DFT results

- aluminium antimonate (AlSbO$_4$) in I4$_1$md: r²SCAN direction-averaged CLTE at room temperature (full QHA with r2SCAN) 4.7 10⁻⁶/K, fraction of the positive contribution to thermal expansion canceled by modes with negative Grüneisen parameters at room temperature (r2SCAN) 1 %, lattice heat conductivity over linear thermal expansivity (λ$_{lat}$/α) at room temperature with the r2SCAN functional 6.39 MW/m
- Y$_2$Sc$_4$Si$_6$O$_{21}$ in C2/m: r²SCAN direction-averaged CLTE at room temperature (full QHA with r2SCAN) 2.4 10⁻⁶/K, fraction of the positive contribution to thermal expansion canceled by modes with negative Grüneisen parameters at room temperature (r2SCAN) 34 %, r²SCAN coefficient of thermal expansion along the direction of lowest expansion at room temperature 0.4 10⁻⁶/K, r2SCAN linear thermal expansion coefficient (LTEC) along the direction of maximum expansion at room temperature 3.6 10⁻⁶/K
- Re4Al3 in I4/mmm: r²SCAN direction-averaged CLTE at room temperature (full QHA with r2SCAN) 6.1 10⁻⁶/K, fraction of the positive contribution to thermal expansion canceled by modes with negative Grüneisen parameters at room temperature (r2SCAN) 0.00 %
- delafossite copper scandium oxide in R-3m: r²SCAN direction-averaged CLTE at room temperature (full QHA with r2SCAN) 3.7 10⁻⁶/K, fraction of the positive contribution to thermal expansion canceled by modes with negative Grüneisen parameters at room temperature (r2SCAN) 37 %, lattice heat conductivity over linear thermal expansivity (λ$_{lat}$/α) at room temperature with the r2SCAN functional 6.26 MW/m
- gallium antimonate (GaSbO$_4$) in Cmmm: r²SCAN direction-averaged CLTE at room temperature (full QHA with r2SCAN) 5.4 10⁻⁶/K, fraction of the positive contribution to thermal expansion canceled by modes with negative Grüneisen parameters at room temperature (r2SCAN) 1 %, lattice heat conductivity over linear thermal expansivity (λ$_{lat}$/α) at room temperature with the r2SCAN functional 6.22 MW/m
- DyMg$_3$ in Fm-3m: r²SCAN direction-averaged CLTE at room temperature (full QHA with r2SCAN) 18.2 10⁻⁶/K, fraction of the positive contribution to thermal expansion canceled by modes with negative Grüneisen parameters at room temperature (r2SCAN) 0.00 %, Eα² at room temperature (Young's modulus E, mean linear CTE α from r2SCAN) 21.1 J/(m³ K²)
- L12 Ni$_3$Sn in Pm-3m: r²SCAN direction-averaged CLTE at room temperature (full QHA with r2SCAN) 12.9 10⁻⁶/K, fraction of the positive contribution to thermal expansion canceled by modes with negative Grüneisen parameters at room temperature (r2SCAN) 0.00 %
- dimagnesium silicate (Mg$_2$SiO$_4$) in R-3: r²SCAN direction-averaged CLTE at room temperature (full QHA with r2SCAN) 1.1 10⁻⁶/K, fraction of the positive contribution to thermal expansion canceled by modes with negative Grüneisen parameters at room temperature (r2SCAN) 70 %, relaxation strength for thermoelastic damping (TED) at room temperature from r2SCAN 0.16 parts per thousand [experiment: Mg2SiO4 (forsterite, Pnma): linear thermal expansion coefficient = 9.8 10⁻⁶/K (ceramic)]
- Tm$_3$Au$_3$Sb$_4$ in I-43d: r²SCAN direction-averaged CLTE at room temperature (full QHA with r2SCAN) 15.0 10⁻⁶/K, fraction of the positive contribution to thermal expansion canceled by modes with negative Grüneisen parameters at room temperature (r2SCAN) 0.00 %
- KErO$_2$ in R-3m: r²SCAN direction-averaged CLTE at room temperature (full QHA with r2SCAN) 13.1 10⁻⁶/K, fraction of the positive contribution to thermal expansion canceled by modes with negative Grüneisen parameters at room temperature (r2SCAN) 0.00 %, absolute difference between the r2SCAN mean linear thermal expansion coefficient at room temperature and 17 × 10⁻⁶/K 4.7 10⁻⁶/K
- ScSbO4 in P2/c: r²SCAN direction-averaged CLTE at room temperature (full QHA with r2SCAN) 4.5 10⁻⁶/K, fraction of the positive contribution to thermal expansion canceled by modes with negative Grüneisen parameters at room temperature (r2SCAN) 4 %, lattice heat conductivity over linear thermal expansivity (λ$_{lat}$/α) at room temperature with the r2SCAN functional 3.54 MW/m
- zircon-type lutetium vanadate: r²SCAN direction-averaged CLTE at room temperature (full QHA with r2SCAN) 3.9 10⁻⁶/K, fraction of the positive contribution to thermal expansion canceled by modes with negative Grüneisen parameters at room temperature (r2SCAN) 24 %, relaxation strength for thermoelastic damping (TED) at room temperature from r2SCAN 2.33 parts per thousand [experiment: linear thermal expansion coefficient = 6.34 10⁻⁶/K (zircon, 298 to 1273 K, average over axes, high-temperature XRD)]
- Sc$_2$Fe$_3$Co in P4$_3$32: r²SCAN direction-averaged CLTE at room temperature (full QHA with r2SCAN) 9.7 10⁻⁶/K, fraction of the positive contribution to thermal expansion canceled by modes with negative Grüneisen parameters at room temperature (r2SCAN) 0.00 %, high-temperature α$_V$·B$_T$ (r2SCAN estimate) 3.80 MPa/K
- Na$_5$Sr$_6$Mg$_7$ in P-3m1: r²SCAN direction-averaged CLTE at room temperature (full QHA with r2SCAN) 30.7 10⁻⁶/K, fraction of the positive contribution to thermal expansion canceled by modes with negative Grüneisen parameters at room temperature (r2SCAN) 0.00 %, adiabatic temperature rise per unit pressure at room temperature from r2SCAN 21.1 K/GPa
- Al$_{16}$SiSb$_{15}$ in I-43m: r²SCAN direction-averaged CLTE at room temperature (full QHA with r2SCAN) 4.8 10⁻⁶/K, fraction of the positive contribution to thermal expansion canceled by modes with negative Grüneisen parameters at room temperature (r2SCAN) 25 %
- TiVO$_3$ in R3c: r²SCAN direction-averaged CLTE at room temperature (full QHA with r2SCAN) 6.5 10⁻⁶/K, fraction of the positive contribution to thermal expansion canceled by modes with negative Grüneisen parameters at room temperature (r2SCAN) 0.00 %, lattice heat conductivity over linear thermal expansivity (λ$_{lat}$/α) at room temperature with the r2SCAN functional 2.57 MW/m
- ErGaO$_3$ in P6$_3$cm: r²SCAN direction-averaged CLTE at room temperature (full QHA with r2SCAN) 7.8 10⁻⁶/K, fraction of the positive contribution to thermal expansion canceled by modes with negative Grüneisen parameters at room temperature (r2SCAN) 0.00 %, r²SCAN coefficient of thermal expansion along the direction of lowest expansion at room temperature -0.1 10⁻⁶/K, r2SCAN linear thermal expansion coefficient (LTEC) along the direction of maximum expansion at room temperature 11.4 10⁻⁶/K, range of linear CTE across the three axes (r2SCAN, 300 K) 11.5 10⁻⁶/K, thermal expansion coefficient along the axis of lowest expansion at room temperature calculated with r2SCAN -0.1 10⁻⁶/K
- ZnIn$_2$GeN$_4$ in I-4: r²SCAN+rVV10 direction-averaged CLTE at room temperature (full QHA with r2SCAN) 4.1 10⁻⁶/K, fraction of the positive contribution to thermal expansion canceled by modes with negative Grüneisen parameters at room temperature (r2SCAN) 4 %
- MnCoAs in F-43m: r²SCAN direction-averaged CLTE at room temperature (full QHA with r2SCAN) 13.4 10⁻⁶/K, fraction of the positive contribution to thermal expansion canceled by modes with negative Grüneisen parameters at room temperature (r2SCAN) 0.00 %, high-temperature α$_V$·B$_T$ (r2SCAN estimate) 4.68 MPa/K
- Y$_5$Th$_3$B$_{20}$ in P1: r²SCAN direction-averaged CLTE at room temperature (full QHA with r2SCAN) 6.0 10⁻⁶/K, fraction of the positive contribution to thermal expansion canceled by modes with negative Grüneisen parameters at room temperature (r2SCAN) 0.00 %, mean thermal pressure coefficient over 300–1000 K (r2SCAN) 3.03 MPa/K
- zinc rhodate (ZnRh$_2$O$_4$) in Fd-3m: r²SCAN direction-averaged CLTE at room temperature (full QHA with r2SCAN) 5.3 10⁻⁶/K, fraction of the positive contribution to thermal expansion canceled by modes with negative Grüneisen parameters at room temperature (r2SCAN) 3 %, lattice heat conductivity over linear thermal expansivity (λ$_{lat}$/α) at room temperature with the r2SCAN functional 10.22 MW/m
- SrBeSi in P6$_3$/mmc: r²SCAN direction-averaged CLTE at room temperature (full QHA with r2SCAN) 12.1 10⁻⁶/K, fraction of the positive contribution to thermal expansion canceled by modes with negative Grüneisen parameters at room temperature (r2SCAN) 0.00 %
- RhIrB$_2$ in P-6m2: r²SCAN direction-averaged CLTE at room temperature (full QHA with r2SCAN) 8.1 10⁻⁶/K, fraction of the positive contribution to thermal expansion canceled by modes with negative Grüneisen parameters at room temperature (r2SCAN) 0.00 %, absolute difference between the r2SCAN mean linear thermal expansion coefficient from 300 to 1000 K and 8 × 10⁻⁶/K 1 10⁻⁶/K
- theta-aluminium oxide: r²SCAN direction-averaged CLTE at room temperature (full QHA with r2SCAN) 4.6 10⁻⁶/K, fraction of the positive contribution to thermal expansion canceled by modes with negative Grüneisen parameters at room temperature (r2SCAN) 1 % [experiment: Al2O3 (alumina): linear thermal expansion coefficient = 8.8 10⁻⁶/K (ceramic)]